DFT results

With BEEF-vdW, we obtain for Ti8Ge4AlSnPb2 (C2/m) (remark: doubtful: it includes the strain energy of another functional's geometry) a mixing enthalpy with respect to P2/m Ti4Ge2SnPb and P2/m Ti4Ge2AlPb of -1.956 meV/atom.